DFT results

[GGA-PBEsol] Al₂CdS₄ (space group I4₁/amd, tetragonal), In atom occupying an Al lattice site (InAl), substitution level 1/8: energy of substitution = 1.44 eV
[GGA-PBE] YMnAs2 (space group P4/nmm), (100) surface, 5.8 Å film: magnetic moment per atom = 0.54 μB/atom